{"formula": "InGaZnO4 in a low-density amorphous state at 5.24 g/cm³", "case": "O atom (bonded to 1 In and 2 Ga; 2.74 Å from the defect) at an O vacancy holding two H (charge 0; as two H on metals; the missing O was bonded to 2 In and 1 Ga; nearest metals Ga at 1.8 Å, In at 2.3 Å, In at 2.4 Å, Ga at 3.2 Å and Ga at 3.4 Å)", "xc": "HSE06 on r²SCAN geometries", "remark": "such values missed their lab check; a learned potential made the glass", "quadrupole coupling C_Q of ¹⁷O [MHz]": 5.00}
{"formula": "amorphous 1:3:6 indium-gallium-zinc oxide", "case": "O atom (bonded to 1 In, 1 Ga and 1 Zn; to 1 In, 1 Ga and 2 Zn without the defect; 1.62 Å from the defect) at interstitial H (charge -1; as a hydroxyl; nearest metals Zn at 2.4 Å, Zn at 2.4 Å, Zn at 2.6 Å, Ga at 2.7 Å and Ga at 2.8 Å)", "xc": "LAK on r²SCAN geometries", "remark": "such values missed their lab check; a learned potential made the glass; metals trap two of the electrons, and in HSE06 such forms are almost never as stable as charge +1; includes a lasting rearrangement of the glass; the sign means little, as η is near 1", "quadrupole coupling C_Q of ¹⁷O [MHz]": 3.54}
{"formula": "amorphous In-Zn-O with In:Zn = 1:1", "case": "O atom (bonded to 3 In and 1 Zn at 2.03 to 2.38 Å), quenched sample no. 3, free of defects", "xc": "r²SCAN with semicore states", "remark": "such values missed their lab check; a learned potential made the glass", "quadrupole coupling C_Q of ¹⁷O [MHz]": 2.22}
{"formula": "amorphous-phase Ga2O3", "case": "O atom (bonded to 3 Ga; 2.41 Å from the defect) at interstitial H (charge -1; as H on metal; nearest metals Ga at 1.6 Å, Ga at 2.3 Å, Ga at 2.6 Å, Ga at 2.7 Å and Ga at 3.1 Å)", "xc": "HSE06 on r²SCAN geometries", "remark": "such values missed their lab check; a learned potential made the glass; usually not the lowest form at this charge; includes a lasting rearrangement of the glass", "quadrupole coupling C_Q of ¹⁷O [MHz]": 6.52}
{"formula": "amorphous 3:1:1 indium-gallium-zinc oxide", "case": "O atom (bonded to 3 In and 1 Ga at 1.87 to 2.36 Å), quenched sample no. 3, free of defects", "xc": "HSE06 on r²SCAN geometries", "remark": "such values missed their lab check; a learned potential made the glass", "quadrupole coupling C_Q of ¹⁷O [MHz]": 3.82}
{"formula": "amorphous 1:1:4 indium-gallium-zinc oxide", "case": "O atom (bonded to 1 Ga and 3 Zn; 2.54 Å from the defect) at an O vacancy (charge +2; the missing O was bonded to 1 In and 3 Zn; nearest metals Zn at 2.4 Å, Zn at 2.4 Å, Zn at 2.4 Å, In at 2.6 Å and Zn at 3.1 Å)", "xc": "DFT-r2SCAN", "remark": "such values missed their lab check; a learned potential made the glass; includes a lasting rearrangement of the glass", "quadrupole coupling C_Q of ¹⁷O [MHz]": 1.41, "field-gradient asymmetry η": 0.71}
{"formula": "amorphous 1:2:1 indium-gallium-zinc oxide", "case": "O atom (bonded to 3 Ga at 1.85 to 1.95 Å), quenched sample no. 4, free of defects", "xc": "r²SCAN with semicore states", "remark": "such values missed their lab check; a learned potential made the glass", "quadrupole coupling C_Q of ¹⁷O [MHz]": 6.08}
{"formula": "amorphous 4:1:1 indium-gallium-zinc oxide", "case": "O atom (bonded to 4 In; 3.27 Å from the defect) at an O vacancy holding one H (charge +1; as H on metal; the missing O was bonded to 2 In and 1 Ga; nearest metals In at 2.0 Å, In at 2.2 Å, Ga at 2.9 Å, In at 3.3 Å and In at 3.9 Å)", "xc": "HSE06 on r²SCAN geometries", "remark": "such values missed their lab check; a learned potential made the glass; includes a lasting rearrangement of the glass", "quadrupole coupling C_Q of ¹⁷O [MHz]": 2.77}
{"formula": "amorphous In-Zn-O with In:Zn = 1:2", "case": "O atom (bonded to 1 In and 3 Zn; 2.60 Å from the defect) at interstitial H (charge -1; as H on metal; nearest metals Zn at 1.7 Å, Zn at 1.8 Å, In at 2.1 Å, Zn at 3.1 Å and Zn at 3.7 Å)", "xc": "HSE06 on r²SCAN geometries", "remark": "such values missed their lab check; a learned potential made the glass; usually not the lowest form at this charge", "quadrupole coupling C_Q of ¹⁷O [MHz]": -2.78}
{"formula": "amorphous In-Ga-Zn oxide (In:Ga:Zn = 4:2:3)", "case": "O atom (bonded to 3 In and 1 Zn at 2.10 to 2.25 Å), defect-free, quenched sample 3", "xc": "r²SCAN with semicore states", "remark": "such values missed their lab check; a learned potential made the glass", "quadrupole coupling C_Q of ¹⁷O [MHz]": 2.70}
{"formula": "amorphous 2:1:1 indium-gallium-zinc oxide", "case": "O atom (bonded to 1 Ga and 2 Zn; to 1 Ga and 3 Zn without the defect; 3.53 Å from the defect) at interstitial H (charge -1; as a hydroxyl; nearest metals Ga at 2.3 Å, Ga at 2.4 Å, Zn at 2.6 Å, Zn at 2.6 Å and Zn at 2.6 Å)", "xc": "DFT-r2SCAN", "remark": "such values missed their lab check; a learned potential made the glass; it may ionize in a larger cell; metals trap two of the electrons, and in HSE06 such forms are almost never as stable as charge +1", "quadrupole coupling C_Q of ¹⁷O [MHz]": 4.60, "field-gradient asymmetry η": 0.40}